Relaxed structures from a DFT study of these cases:
- N on Si's site with added H near the interface of SiO2 on Si(001) (model 2)
- N on Si's site near the interface of SiO2 on Si(001) (model 2)

They can include metastable forms and reference structures, such as a clean host or a free molecule. Learned potentials proposed many of the starting structures, and made any amorphous part.

A periodic cell (H7NO84Si166), relaxed in HSE06:
258
Lattice="12.1738 0 0 0 12.1738 0 0.0833 -0.0539 29.9199" pbc="T T T"
H 12.038 8.148 0.079
Si 8.997 6.921 0.241
Si 6.996 10.728 0.574
Si 4.069 5.233 0.692
O 7.782 7.897 0.708
Si 0.888 0.393 0.857
O 8.539 5.54 0.944
Si 10.009 2.99 1.122
O 3.846 6.778 1.106
Si 11.092 7.731 1.126
H 3.481 1.203 1.167
O 1.999 11.417 1.2
Si 4.872 1.719 1.263
Si 12.143 4.085 1.25
Si 10.864 11.622 1.309
O 2.941 9.085 1.919
Si 7.264 8.826 1.973
Si 6.098 0.01 2.266
Si 1.081 2.323 2.321
Si 8.68 4.571 2.255
Si 4.696 3.731 2.388
Si 3.496 7.637 2.447
Si 9.852 1.131 2.514
Si 11.999 6.054 2.494
Si 10.946 9.629 2.506
Si 2.466 10.543 2.498
Si 5.536 7.996 3.542
Si 6.686 4.252 3.561
Si 8.977 9.172 3.646
Si 7.86 0.653 3.693
Si 2.912 2.985 3.698
Si 1.747 6.66 3.728
Si 4.302 11.456 3.682
Si 10.21 5.448 3.832
Si 11.59 1.79 3.885
Si 0.593 10.194 3.865
Si 6.081 6.114 4.906
Si 3.629 1.151 5.009
Si 8.437 10.972 5.045
Si 7.211 2.477 5.051
Si 10.895 3.632 5.145
Si 2.34 4.817 5.065
Si 9.584 7.334 5.062
Si 4.873 9.659 5.095
Si 12.17 12.087 5.142
Si 1.183 8.403 5.208
Si 4.246 5.471 6.314
Si 1.848 0.525 6.428
Si 5.374 1.866 6.444
Si 9.051 3.017 6.436
Si 7.798 6.697 6.413
Si 11.452 7.864 6.44
Si 6.65 10.356 6.437
Si 10.293 11.505 6.415
Si 0.538 4.233 6.458
Si 3.042 9.003 6.514
Si 9.682 1.161 7.748
Si 1.169 2.367 7.743
Si 6.04 0.022 7.759
Si 4.723 3.727 7.832
Si 8.421 4.858 7.758
Si 12.065 6.04 7.794
Si 7.233 8.523 7.784
Si 10.916 9.697 7.795
Si 2.454 10.897 7.8
Si 3.603 7.131 7.87
Si 7.88 0.581 9.111
Si 11.536 1.703 9.088
Si 6.625 4.273 9.147
Si 10.252 5.423 9.13
Si 9.083 9.101 9.13
Si 0.638 10.205 9.128
Si 4.226 11.67 9.141
Si 2.75 3.285 9.203
Si 1.742 6.311 9.217
Si 5.423 7.929 9.16
N 1.825 4.655 9.985
Si 10.914 3.553 10.406
Si 3.588 1.372 10.492
Si 7.272 2.403 10.453
Si 6.204 6.166 10.501
Si 9.773 7.311 10.479
Si 1.293 8.35 10.502
Si 4.853 9.82 10.485
Si 8.526 10.948 10.48
Si 0.04 12.063 10.488
H 3.388 5.188 11.158
Si 0.738 4.281 11.395
Si 9.115 2.957 11.79
Si 11.585 7.945 11.835
Si 6.702 10.386 11.83
Si 10.376 11.498 11.848
Si 1.863 0.556 11.855
Si 5.475 1.826 11.855
Si 7.997 6.761 11.87
Si 3.073 9.162 11.856
Si 4.539 5.577 11.987
Si 1.327 2.541 12.963
Si 0.1 6.029 12.95
Si 8.566 4.828 13.078
Si 6.056 -0.022 13.24
Si 9.752 1.15 13.175
Si 5.026 3.67 13.227
Si 3.8 7.404 13.206
Si 7.403 8.638 13.21
Si 11.024 9.734 13.297
Si 2.464 10.941 13.315
Si 11.673 1.88 14.332
Si 10.41 5.419 14.35
Si 1.865 6.745 14.314
Si 3.124 3.07 14.425
Si 7.916 0.531 14.566
Si 6.849 4.26 14.559
Si 5.61 8.021 14.556
Si 9.191 9.191 14.679
Si 0.644 10.366 14.728
Si 4.298 11.511 14.724
Si 2.6 4.999 15.637
Si 11.035 3.621 15.726
Si 6.45 6.219 15.79
Si 9.505 7.114 15.779
Si 0.05 0.211 15.912
Si 3.694 1.315 15.896
Si 7.47 2.429 15.863
Si 1.203 8.351 15.911
Si 4.912 9.615 16.135
Si 8.544 11.01 16.131
O 7.991 6.635 16.365
Si 0.674 4.501 16.897
Si 4.288 6.053 16.968
Si 11.546 7.291 17.072
Si 10.189 0.306 17.173
Si 5.59 2 17.158
Si 9.425 2.623 17.154
Si 3.252 8.224 17.249
Si 1.837 0.955 17.293
O 12.183 5.864 17.544
Si 6.801 10.012 17.544
O 5.355 3.371 17.996
H 2.19 11.988 18.175
O 5.955 0.872 18.256
Si 1.51 3.037 18.474
O 11.364 8.073 18.473
O 9.204 3.399 18.61
Si 4.318 4.431 18.64
O 2.994 8.474 18.858
O 2.946 3.634 18.985
Si 6.039 11.637 19.024
O 9.992 10.182 19.104
Si 7.326 8.439 19.347
Si 10.562 11.676 19.333
O 8.874 7.89 19.401
O 6.298 7.174 19.497
Si 10.296 8.66 19.503
O 4.571 11.337 19.645
O 0.536 2.99 19.768
O 12.117 11.716 19.825
O 4.941 4.957 20.033
Si 8.959 3.24 20.208
O 7.084 11.75 20.26
O 7.948 2.011 20.456
Si 2.948 8.294 20.469
O 9.689 0.094 20.561
Si 5.423 6.377 20.623
H 7.12 9.256 20.563
O 2.366 0.018 20.805
O 10.368 2.914 20.918
O 1.464 7.855 20.934
O 11.025 8.671 20.931
Si 8.181 0.504 20.983
O 8.289 4.51 20.965
O 4.1 7.256 20.965
Si 3.672 11.238 20.977
Si 11.95 2.794 21.168
O 3.224 9.709 21.174
Si 0.785 12.128 21.157
O 0.226 1.352 21.73
Si 12.218 7.909 21.712
O 11.697 6.391 21.838
O 6.343 5.993 21.908
O 0.151 3.88 22.284
Si 7.365 4.781 22.284
O 0.626 11.023 22.294
O 4.547 11.645 22.261
H 8.047 0.386 22.436
O 6.599 3.411 22.718
Si 12.001 5.294 22.968
O 0.141 8.658 23.152
O 8.251 5.198 23.58
Si 12.222 10.227 23.553
O 4.989 1.55 23.704
Si 4.607 -0.01 23.782
O 1.128 5.795 23.757
O 10.704 10.734 23.808
O 10.804 5.275 24.034
Si 6.112 2.639 24.058
O 3.161 11.931 24.465
Si 9.412 4.778 24.634
O 5.719 11.393 24.648
O 7.324 1.868 24.82
O 9.544 3.17 24.781
O 8.2 10.608 24.801
O 0.969 10.514 24.857
O 5.452 3.732 25.034
O 3.208 5.209 25.039
O 5.578 6.343 24.96
O 6.301 8.867 24.982
Si 9.716 11.082 25.041
O 9.637 0.524 25.235
Si 1.627 5.396 25.223
Si 6.718 10.375 25.377
Si 8.814 1.903 25.46
Si 4.722 5.078 25.492
Si 2.375 10.992 25.51
O 0.952 3.971 25.642
Si 6.009 7.584 25.897
O 3.281 9.715 25.912
O 9.163 5.46 26.086
O 1.253 6.605 26.236
O 10.3 10.179 26.243
O 2.875 2.444 26.602
Si 1.343 2.907 26.805
O 7.327 7.218 26.753
O 0.417 1.555 26.867
O 4.805 7.885 26.93
O 2.111 11.759 26.903
O 8.728 2.185 27.046
O 6.651 10.527 27.007
O 4.726 5.118 27.107
H 3.586 2.641 27.217
Si 8.237 6.005 27.297
Si 3.699 8.986 27.303
O 11.992 8.498 27.525
Si 1.062 7.425 27.618
Si 11.102 9.868 27.598
Si 0.871 0.224 27.706
O 7.277 4.785 27.787
O 11.979 11.199 27.884
O 2.395 8.29 27.951
O 5.393 2.891 28.125
O 1.107 3.697 28.177
Si 5.742 4.481 28.17
O 5.465 0.266 28.301
O 4.404 10.021 28.341
Si 5.809 10.845 28.383
O 9.256 0.137 28.546
Si 8.835 1.698 28.566
O 9.096 6.576 28.552
O 0.884 6.281 28.768
O 9.975 9.778 28.782
Si 5.823 1.643 29.079
O 1.234 0.716 29.208
O 7.415 1.787 29.325
Si 1.263 4.788 29.334
O 9.822 2.636 29.433
O 5.435 5.112 29.616
Si 9.364 11.073 29.62
O 2.825 4.722 29.804

A periodic cell (H7NO84Si166, charge +2), relaxed in HSE06:
258
Lattice="12.1738 0 0 0 12.1738 0 0.0833 -0.0539 29.9199" pbc="T T T"
H 12.078 8.165 0.084
Si 9.017 6.937 0.229
Si 7.003 10.736 0.555
Si 4.08 5.246 0.679
O 7.806 7.914 0.706
Si 0.899 0.397 0.841
O 8.564 5.564 0.956
Si 10.021 2.998 1.11
O 3.87 6.791 1.102
Si 11.114 7.746 1.113
H 3.49 1.212 1.185
Si 12.154 4.092 1.232
O 2.009 11.425 1.2
Si 4.881 1.731 1.251
Si 10.876 11.631 1.297
O 2.953 9.093 1.926
Si 7.284 8.841 1.963
Si 6.115 0.023 2.245
Si 8.697 4.579 2.248
Si 1.091 2.331 2.304
Si 4.707 3.743 2.376
Si 3.514 7.645 2.438
Si 9.871 1.14 2.507
Si 12.011 6.061 2.479
Si 10.966 9.641 2.499
Si 2.48 10.554 2.491
Si 6.698 4.259 3.546
Si 5.556 8.005 3.531
Si 9.001 9.176 3.643
Si 7.877 0.656 3.673
Si 2.923 2.992 3.679
Si 1.759 6.666 3.712
Si 4.321 11.47 3.662
Si 10.231 5.453 3.828
Si 11.609 1.799 3.876
Si 0.608 10.21 3.863
Si 6.1 6.121 4.89
Si 3.641 1.16 4.99
Si 7.236 2.481 5.026
Si 2.355 4.824 5.048
Si 8.455 10.98 5.031
Si 10.913 3.638 5.14
Si 9.611 7.337 5.062
Si 4.893 9.675 5.071
Si 0.014 12.105 5.144
Si 1.197 8.409 5.191
Si 4.261 5.477 6.294
Si 1.872 0.549 6.431
Si 5.403 1.854 6.408
Si 9.067 3.016 6.422
Si 0.561 4.245 6.449
Si 7.813 6.702 6.401
Si 11.482 7.868 6.447
Si 6.665 10.363 6.42
Si 10.306 11.511 6.404
Si 3.055 9.033 6.479
Si 6.059 0.025 7.745
Si 9.696 1.166 7.739
Si 8.443 4.862 7.739
Si 1.174 2.394 7.755
Si 4.774 3.721 7.784
Si 12.085 6.028 7.807
Si 3.633 7.166 7.824
Si 7.248 8.53 7.765
Si 10.918 9.704 7.787
Si 2.459 10.906 7.789
Si 7.897 0.574 9.1
Si 11.546 1.702 9.088
Si 6.657 4.236 9.126
Si 10.256 5.43 9.129
Si 5.424 7.965 9.137
Si 9.082 9.109 9.122
Si 0.629 10.237 9.111
Si 4.243 11.656 9.117
Si 2.858 3.202 9.173
Si 1.772 6.444 9.19
N 2.079 4.741 10.192
Si 10.941 3.564 10.386
Si 6.172 6.149 10.425
Si 3.615 1.321 10.506
Si 7.312 2.394 10.452
Si 9.736 7.307 10.466
Si 1.249 8.405 10.514
Si 4.856 9.827 10.484
Si 8.527 10.948 10.479
Si 0.036 12.072 10.496
H 2.866 5.002 10.795
Si 0.7 4.268 11.52
Si 5.509 1.8 11.837
Si 9.15 2.955 11.798
Si 11.542 7.944 11.848
Si 3.049 9.202 11.836
Si 6.7 10.39 11.828
Si 1.86 0.551 11.86
Si 7.964 6.75 11.901
Si 10.372 11.496 11.853
Si 4.809 5.673 12.193
Si 1.312 2.502 13.016
Si 0.053 6.049 12.997
Si 8.555 4.815 13.08
Si 9.746 1.139 13.187
Si 4.986 3.611 13.226
Si 3.715 7.435 13.194
Si 7.382 8.641 13.212
Si 11 9.733 13.311
Si 2.444 10.945 13.336
Si 6.05 12.141 13.255
Si 11.649 1.854 14.37
Si 10.377 5.411 14.387
Si 1.828 6.724 14.355
Si 3.094 3.063 14.468
Si 5.593 8.004 14.547
Si 7.908 0.516 14.575
Si 6.841 4.26 14.56
Si 9.169 9.186 14.697
Si 0.621 10.36 14.746
Si 4.285 11.504 14.733
Si 11.017 3.607 15.747
Si 2.591 4.994 15.673
Si 6.42 6.209 15.805
Si 9.477 7.112 15.802
Si 3.678 1.296 15.921
Si 7.448 2.412 15.86
Si 1.185 8.351 15.935
Si 12.196 0.192 15.95
Si 4.881 9.603 16.143
Si 8.518 10.999 16.151
O 7.958 6.626 16.367
Si 0.653 4.486 16.926
Si 4.274 6.048 17.001
Si 11.523 7.285 17.093
Si 10.155 0.293 17.205
Si 5.577 1.991 17.168
Si 9.401 2.619 17.171
Si 1.816 0.937 17.319
Si 3.232 8.218 17.274
O 12.162 5.856 17.55
Si 6.782 9.984 17.552
O 5.351 3.367 17.996
O 5.965 0.851 18.236
H 2.188 11.964 18.183
Si 1.498 3.02 18.503
O 11.348 8.079 18.478
O 9.17 3.399 18.609
Si 4.315 4.413 18.666
O 2.985 8.476 18.87
O 2.942 3.614 18.98
Si 6.017 11.625 19.028
O 9.966 10.172 19.111
O 8.862 7.872 19.394
Si 7.313 8.412 19.363
Si 10.533 11.662 19.372
O 6.278 7.156 19.494
Si 10.278 8.653 19.521
O 4.543 11.346 19.63
O 0.528 2.976 19.787
O 12.094 11.713 19.829
O 4.931 4.944 20.051
Si 8.936 3.228 20.216
O 7.074 11.727 20.245
O 7.927 1.994 20.441
Si 2.938 8.296 20.49
O 9.661 0.072 20.597
Si 5.412 6.369 20.643
H 7.107 9.243 20.568
O 2.345 0.011 20.792
O 10.352 2.885 20.898
O 1.449 7.868 20.936
O 11.01 8.662 20.941
Si 8.147 0.493 20.996
O 8.277 4.501 20.968
O 4.085 7.246 20.966
Si 3.659 11.246 20.981
Si 11.928 2.776 21.188
O 3.235 9.711 21.18
Si 0.77 12.115 21.168
O 0.205 1.334 21.743
Si 12.207 7.902 21.726
O 11.697 6.38 21.829
O 6.343 5.994 21.914
O 4.546 11.672 22.245
O 0.119 3.868 22.293
Si 7.363 4.779 22.297
O 0.623 10.995 22.288
H 7.983 0.384 22.445
O 6.595 3.41 22.721
Si 11.997 5.292 22.972
O 0.126 8.645 23.165
O 8.256 5.201 23.581
Si 12.217 10.216 23.562
O 4.984 1.556 23.711
O 1.137 5.786 23.742
Si 4.604 -0.003 23.778
O 10.703 10.737 23.807
O 10.806 5.29 24.04
Si 6.111 2.64 24.067
O 3.155 11.924 24.449
Si 9.417 4.783 24.638
O 5.717 11.392 24.632
O 7.328 1.867 24.816
O 9.549 3.175 24.776
O 8.201 10.62 24.795
O 0.969 10.507 24.858
O 5.462 3.737 25.043
O 3.216 5.215 25.033
O 5.59 6.345 24.958
O 6.309 8.87 24.976
Si 9.717 11.089 25.04
O 9.645 0.53 25.234
Si 1.635 5.397 25.213
Si 6.719 10.38 25.365
Si 8.819 1.908 25.455
Si 4.729 5.085 25.491
Si 2.378 10.988 25.503
O 0.958 3.975 25.636
Si 6.018 7.588 25.894
O 3.288 9.715 25.906
O 9.169 5.464 26.088
O 1.256 6.609 26.221
O 10.3 10.187 26.246
O 2.882 2.434 26.58
Si 1.355 2.905 26.79
O 7.335 7.228 26.755
O 0.421 1.559 26.862
O 4.815 7.889 26.927
O 2.116 11.759 26.895
O 8.726 2.192 27.042
O 6.649 10.538 26.997
O 4.731 5.127 27.108
H 3.599 2.636 27.185
Si 8.245 6.014 27.294
Si 3.703 8.984 27.295
O 11.997 8.501 27.52
Si 1.066 7.428 27.602
Si 11.111 9.872 27.591
Si 0.877 0.226 27.694
O 7.29 4.794 27.792
O 2.4 8.287 27.945
O 11.986 11.203 27.889
O 5.405 2.898 28.117
O 1.136 3.692 28.171
Si 5.752 4.489 28.161
O 5.46 0.27 28.303
O 4.404 10.021 28.339
Si 5.803 10.849 28.366
O 9.269 0.143 28.542
O 9.11 6.583 28.549
Si 8.838 1.702 28.557
O 0.883 6.283 28.756
O 9.988 9.779 28.785
Si 5.83 1.649 29.064
O 1.246 0.721 29.199
O 7.421 1.78 29.326
Si 1.274 4.795 29.312
O 9.825 2.639 29.43
O 5.447 5.111 29.614
Si 9.374 11.077 29.607
O 2.826 4.738 29.816
